First-principles data

optB88-vdW gives Cu6SiO8 (#225) (at 6 GPa) a computed energy gap of 0.00 eV.
r2SCAN predicts that SnGe3Se4 (Pmmm) has a cell volume per atom of 23.5 Å³/atom.
r2SCAN predicts that C4H7I2NTe2 (#9) has a cell volume per atom of 17.6 Å³/atom.
WC predicts that ZrTiCo2 (#225) (-1.6% equibiaxial strain in (111)) has a DOS within ~0.2 eV of E_F of 1.131 states/eV per atom, an average electron speed at the Fermi level of 2.753 10⁵ m/s, an electron spin polarization in an energy window around E_F of 9.59 % and a highest spin moment of any atom of 0.815 Bohr magnetons.